{"formula": "vacuum-separated HfO2 (001) slab containing 6 cation layers and constructed from the monoclinic structure (space group P21/c)", "case": "2 × 1 lateral supercell, no passivation, Nb_Hf ×1 and N_O ×1 per 53 Å² cell, dopants in the outermost cation plane", "xc": "r2SCAN+rVV10", "remark": "not checked against measurements", "niobium dissolution energy (monoclinic NbON in, monoclinic HfO2 out) [eV per Nb]": -0.188, "change in vacuum-level discontinuity on dopant incorporation (surface near the dopants minus remote surface) [eV]": 0.00}
{"formula": "unsupported 6-cation-layer ZrO2 (101) slab cleaved from the tetragonal P42/nmc phase", "case": "indexed on a 3.6 × 3.6 × 5.2 Å cell, clean, co-doped with 1 Nb for Zr and 1 N for O per 45 Å² cell in the outermost cation layer", "xc": "LDA on r2SCAN+rVV10 geometries", "remark": "not checked against measurements", "niobium dissolution energy (monoclinic NbON in, monoclinic ZrO2 out) [eV per Nb]": 0.430, "change in vacuum-level discontinuity on dopant incorporation (surface near the dopants minus remote surface) [eV]": -0.10}